First-principles data

compound & space group & method & stiffness coefficient c11 [GPa] & stiffness coefficient c12 [GPa] & stiffness coefficient c13 [GPa] & stiffness coefficient c33 [GPa] & stiffness coefficient c44 [GPa] \\
\hline
ZnTe & P6_422, no. 181 & r2SCAN+rVV10 and r2SCAN & 94.8 & 32.3 & 40.6 & 101 & 33.4 \\